r2SCAN+rVV10 gives Ba₂Pb₄HfO₈ [I4/mmm, no. 139] (remark: doubtful: it includes the strain energy of another functional's geometry) an enthalpy of mixing ΔH_mix from the Fm3̄m end members Ba₆HfO₈ and Pb₆HfO₈ of -12.97 meV per atom.